Calculated properties

ordered Ga0.6Al0.4As0.2Sb0.8 (space group R3m), [0001] axis strained uniaxially by -0.8% by PET-MAD-S 1.6 (machine-learned potential) → lowest optical phonon frequency at Γ (imaginary shown as negative) 33.73 cm⁻¹